Al3Sc, open step along [11-2] on the (111) surface, L12 structure, unreconstructed, one layer high, from the vicinal (132) surface with terraces 5.8 Å wide, lowest-energy edge termination in PBEsol at midway chemical potentials, whose least coordinated atom is Sc with 6 neighbours, with 0.33 more Sc atoms per period than the crystal and its terraces would have by LDA on rescaled PBEsol geometries (remark: the same calculation in r2SCAN+rVV10 missed its lab check) → step formation energy per period at chemical potentials midway between the elemental limits 1330 meV, step energy per unit length at chemical potentials midway between the pure-element limits 134.4 meV/Å, step energy per repeat unit under Al-rich conditions (Δμ_Al = 0 relative to elemental Al) 1662 meV, step energy per repeat unit under Sc-rich conditions (Δμ_Sc = 0 relative to elemental Sc) 998 meV
In/Ta co-substituted Hf0.5Zr0.5O2 (monoclinic, P21/c) with cation fractions of 3.12% and 3.12%, respectively, σ = 0, single SQS configuration, Hf15Zr15InTaO64 by r2SCAN+rVV10 (remark: not checked against measurements) → computed energy gap (counting any defect levels) 4.11 eV
t-HfO2 (space group P42/nmc) with 6.25% Si placed in adjacent cation planes in turn, the planes perpendicular to b of the polar phase, Hf30Si2O64 cell at its equilibrium lattice parameters by PBEsol (remark: not checked against measurements) → shortest edge length of the pseudo-cubic unit cell 5.030 Å, intermediate edge length of the pseudocubic cell 5.033 Å, longest pseudocubic lattice constant 5.134 Å
hydroxylated monoclinic HfO2(-111), with 2.3 terminal OH and 2.3 bridging OH per nm², band of the antisymmetric deformation of CH3 bonded to N (4 modes per cell) at the reacting site after the step O-H* + SiMe2(NMe2)2 → O-SiMe2(NMe2)* + HNMe2, 1.3 nm² cell by PBEsol (remark: not checked against measurements; the product may have lower forms) → out-of-plane IR intensity per cell 16 km/mol